single Mo adatom on Cu(100) with 0.25 ML Ti substituted into the top layer / DFT (PBEsol) (remark: the same calculation in r2SCAN+rVV10 missed its lab check on metal adatoms; the adatom is metastable, as it's lower once it enters or rearranges the surface; the added element's arrangement is assumed) / energy of adsorption from the free atom (negative for stable adsorption) -4.711 eV
single W adatom on Ru(0001) with 0.25 ML Al substituted into the top layer / r2SCAN+rVV10 (remark: this method missed its lab check on metal adatoms; the slab's magnetism may be an artefact; the added element's arrangement is assumed) / energy of adsorption from the free atom (negative for stable adsorption) -6.794 eV
a single Mo adatom on Ta(110) with Mg in a quarter of its top layer / RPBE (remark: the same calculation in r2SCAN+rVV10 missed its lab check on metal adatoms; the adatom is metastable, as it's lower once it enters or rearranges the surface; the added element's arrangement is assumed) / energy of adsorption from the free atom (negative for stable adsorption) -4.543 eV
single Mo adatom on Co(0001) with 0.25 ML Mg substituted into the top layer / r2SCAN+rVV10 (remark: this method missed its lab check on metal adatoms; the adatom is metastable, as it's lower once it enters or rearranges the surface; the added element's arrangement is assumed) / energy of adsorption from the free atom (negative for stable adsorption) -3.352 eV
a single Mo adatom on monolayer MoS2 under 3% of biaxial tension / DFT (PBEsol) (remark: the same calculation in r2SCAN+rVV10 missed its lab check on metal adatoms) / energy of adsorption from the free atom (negative for stable adsorption) -3.546 eV
a single Ag adatom on bare GaN(10-10) / HSE06+D3(BJ)//r2SCAN+rVV10 (remark: the same calculation in r2SCAN+rVV10 missed its lab check on metal adatoms) / energy of adsorption from the free atom (negative for stable adsorption) -1.518 eV
a single Rh adatom on diamond(111), with one H on each top C atom / DFT (PBEsol) (remark: the same calculation in r2SCAN+rVV10 missed its lab check on metal adatoms; it has partly or wholly broken a bond of the surface) / energy of adsorption from the free atom (negative for stable adsorption) -2.097 eV
single Pt adatom on the W(110) surface / DFT (PBEsol) (remark: the same calculation in r2SCAN+rVV10 missed its lab check on metal adatoms) / energy of adsorption from the free atom (negative for stable adsorption) -7.154 eV
a single Cu adatom on Rh(111) with a quarter monolayer of S / DFT (PBEsol) (remark: the same calculation in r2SCAN+rVV10 missed its lab check on metal adatoms; the added element's arrangement is assumed) / energy of adsorption from the free atom (negative for stable adsorption) -3.373 eV
a single Co adatom on one layer of pseudomorphic Pd on Mo(110) / DFT (PBEsol) (remark: the same calculation in r2SCAN+rVV10 missed its lab check on metal adatoms; the added element's arrangement is assumed) / energy of adsorption from the free atom (negative for stable adsorption) -3.641 eV
Al/H/Si(100)-(2×1) (single Al adatom, one H per dimer atom) / rev-vdW-DF2 (remark: the same calculation in r2SCAN+rVV10 missed its lab check on metal adatoms) / energy of adsorption from the free atom (negative for stable adsorption) -1.203 eV
isolated Cu adatom on a 1T-PtSe₂ monolayer / DFT (PBEsol) (remark: the same calculation in r2SCAN+rVV10 missed its lab check on metal adatoms) / energy of adsorption from the free atom (negative for stable adsorption) -2.160 eV
Mo_1 on monolayer WS₂ / rev-vdW-DF2 (remark: the same calculation in r2SCAN+rVV10 missed its lab check on metal adatoms; functionals disagree on its spin) / energy of adsorption from the free atom (negative for stable adsorption) -1.223 eV
isolated Cu atom adsorbed on a bare, distorted cubic TaN(100) slab / rev-vdW-DF2 (remark: the same calculation in r2SCAN+rVV10 missed its lab check on metal adatoms; a soft, vacancy-free slab, unlike the real crystal) / energy of adsorption from the free atom (negative for stable adsorption) -2.260 eV
Au adatom on Au(100) / DFT (PBEsol) (remark: the same calculation in r2SCAN+rVV10 missed its lab check on metal adatoms) / energy of adsorption from the free atom (negative for stable adsorption) -3.361 eV
isolated Ru adatom on a 1T-SnS₂ monolayer / r2SCAN+rVV10 (remark: this method missed its lab check on metal adatoms; functionals disagree on its spin) / energy of adsorption from the free atom (negative for stable adsorption) -4.768 eV